pyrite-type MgSe2 by r²SCAN+rVV10 -> energy relative to the Pnnm structure -44.11 meV/atom
Pt2B in P63/mmc, No. 194 by HISS (remark: doubtful: it includes the strain energy of another functional's geometry) -> energy relative to the Pnnm structure 115.8 meV/atom